## HfSSe (Se-Hf-S from the bottom) on HfSe2 bilayer midway between AbC AcB and AbC BaC stacking, sites labeled bottom to top, uppercase for anions and lowercase for cations, strained to the same lattice parameter
HSE06-D3(BJ) on r2SCAN+rVV10 geometries results
remark: not checked against measurements
electrostatic potential of the top vacuum region relative to the bottom one: 62.6 mV

## ZrSSe (S-Zr-Se from the bottom) on ZrS2 bilayer midway between AbC AcB and AbC BaC stacking, sites labeled bottom to top, uppercase for anions and lowercase for cations, strained to the same lattice parameter
rev-vdW-DF2 results
remark: not checked against measurements
electrostatic potential of the top vacuum region relative to the bottom one: -15.8 mV

## parallel bilayer of CdI2-type ZnBr2 on ZrS2 midway between AbC AbC and AbC BcA stacking, sites labeled bottom to top, uppercase for anions and lowercase for cations, strained to the same lattice parameter
rev-vdW-DF2 results
remark: not checked against measurements
electrostatic potential of the top vacuum region relative to the bottom one: 94.1 mV